Q: What does r²SCAN give for monoclinic Li3Fe2MoO6 (#12)?
A: The D_calc is 4.88 g/cc, the formation energy ΔE_cp relative to the most competing phases is 55 meV per atom and the energy of cohesion is 5.00 eV/atom.

Task: estimate the r²SCAN+U result for triclinic NiMn2VO6 (#1).
Answer: D_calc 5.22 g/cc and formation energy ΔE_cp relative to the most competing phases 69 meV per atom

Q: What does r²SCAN+U give for trigonal Fe3SiO5 (#162)?
A: The D_calc is 3.93 g/cc and the formation energy ΔE_cp relative to the most competing phases is 176 meV per atom.

Q: What does r²SCAN give for tetragonal BeUN2 (#123)?
A: The D_calc is 11.00 g/cc, the energy of cohesion is 5.90 eV/atom and the density of states at the Fermi energy is 0.408 per eV per atom.

Q: What does PBE give for GdAlO3 perovskite (Pnma)?
A: The D_calc is 7.24 g/cc, the formation energy ΔE_cp relative to the most competing phases is 8 meV per atom and the energy of cohesion is 6.55 eV/atom.
Measurements on GdAlO3 (Pnma) find a density of 7.44 g/cm³ (perovskite).

Q: What does r²SCAN+rVV10 give for orthorhombic IrAsS (#29)?
A: The D_calc is 10.21 g/cc, the formation energy ΔE_cp relative to the most competing phases is -175 meV per atom and the energy of cohesion is 5.30 eV/atom.
In the lab, IrAsS (pyrite-type derivative) shows a density of 10.23 g/cm³ (298 K, X-ray density).

Task: estimate the r²SCAN result for hexagonal Hf2Ti3Si3 (#193).
Answer: D_calc 7.14 g/cc, formation energy ΔE_cp relative to the most competing phases 187 meV per atom, energy of cohesion 5.76 eV/atom and density of states at the Fermi energy 0.52 per eV per atom

Task: estimate the r²SCAN+rVV10 result for orthorhombic LaTh2PS4 (#19).
Answer: D_calc 6.70 g/cc and energy of cohesion 6.34 eV/atom

Task: estimate the r²SCAN result for orthorhombic Na2CaS2 (#60).
Answer: D_calc 1.97 g/cc, formation energy ΔE_cp relative to the most competing phases 141 meV per atom and energy of cohesion 3.64 eV/atom

Q: What does PBE give for Ta2IrB6 (P-6m2) (no spin)?
A: The D_calc is 11.80 g/cc, the energy of cohesion is 7.24 eV/atom and the density of states at the Fermi energy is 0.43 per eV per atom.

Task: estimate the r²SCAN+rVV10 result for B1 lanthanum monotelluride.
Answer: D_calc 6.54 g/cc, formation energy ΔE_cp relative to the most competing phases -110 meV per atom and density of states at the Fermi energy 0.70 per eV per atom
In the lab, it shows a density of 6.68 g/cm³ (cubic, theoretical density).

Q: What does PBE give for 1T-zirconium disulphide?
A: The D_calc is 3.24 g/cc, the formation energy ΔE_cp relative to the most competing phases is -52 meV per atom and the energy of cohesion is 5.67 eV/atom.
Measurements on it find a density of 3.87 g/cm³ (C6 (CdI2 type), 298 K) and a cohesive energy of 5.98 eV per atom (heats of formation).

Q: What does r²SCAN+rVV10 give for orthorhombic lanthanum chromium triantimonide (#57)?
A: The D_calc is 7.13 g/cc, the formation energy ΔE_cp relative to the most competing phases is 25 meV per atom, the energy of cohesion is 3.93 eV/atom and the density of states at the Fermi energy is 0.42 per eV per atom.

Q: What does r²SCAN give for orthorhombic Tl2PdSe2 (#55)?
A: The D_calc is 8.55 g/cc, the formation energy ΔE_cp relative to the most competing phases is 0 meV per atom, the energy of cohesion is 3.11 eV/atom and the density of states at the Fermi energy is 0.04 per eV per atom.

Task: estimate the r²SCAN result for monoclinic Na2OsTaO6 (#11).
Answer: D_calc 7.51 g/cc, formation energy ΔE_cp relative to the most competing phases 6 meV per atom, energy of cohesion 5.69 eV/atom and density of states at the Fermi energy 0.06 per eV per atom

Task: estimate the r²SCAN+U result for Mn3F8 (P-1).
Answer: D_calc 3.80 g/cc and formation energy ΔE_cp relative to the most competing phases 35 meV per atom

Task: estimate the r²SCAN result for Y2Th5O13 (P1).
Answer: D_calc 8.56 g/cc

Task: estimate the r²SCAN+U+rVV10 result for tetragonal Ag2FeCl4 (#121).
Answer: D_calc 3.88 g/cc and formation energy ΔE_cp relative to the most competing phases 97 meV per atom

Task: estimate the PBE result for orthorhombic LiIrB (#70).
Answer: D_calc 9.26 g/cc, formation energy ΔE_cp relative to the most competing phases 201 meV per atom, energy of cohesion 5.38 eV/atom and density of states at the Fermi energy 0.18 per eV per atom

Task: estimate the r²SCAN+rVV10 result for YZrSb (I4/mmm).
Answer: D_calc 6.65 g/cc, formation energy ΔE_cp relative to the most competing phases 14 meV per atom, energy of cohesion 5.33 eV/atom and density of states at the Fermi energy 0.93 per eV per atom

Task: estimate the r²SCAN+rVV10 result for tetragonal Li2Nd (#139).
Answer: D_calc 3.41 g/cc and density of states at the Fermi energy 0.773 per eV per atom

Task: estimate the r²SCAN result for CrB-type strontium monosilicide.
Answer: D_calc 3.47 g/cc, energy of cohesion 3.78 eV/atom and density of states at the Fermi energy 0.28 per eV per atom
In experiments on SrSi (Cmcm), the density is 3.39 g/cm³ (CrB type (CaSi isotype), single crystal).

Task: estimate the r²SCAN result for orthorhombic lithium hexafluorophosphate (#36).
Answer: D_calc 2.65 g/cc, formation energy ΔE_cp relative to the most competing phases 38 meV per atom and energy of cohesion 4.20 eV/atom
In experiments on LiPF6 (R-3), the density is 2.84 g/cm³.

Q: What does r²SCAN give for monoclinic Rh5B2 (#12)?
A: The D_calc is 10.83 g/cc, the formation energy ΔE_cp relative to the most competing phases is 40 meV per atom, the energy of cohesion is 5.88 eV/atom and the density of states at the Fermi energy is 1.07 per eV per atom.